First-principles data

1. Hf on amorphous HfO2: DFT-r2SCAN (remark: a learned potential made the glass) work function of the parted electrode 3.558 eV, unrelaxed work of separation 3.943 J/m²